DFT results

LiSbPo$_{2}$ (space group No. 15) / r2SCAN+rVV10 / theoretical band gap with spin-orbit coupling: 0.00 eV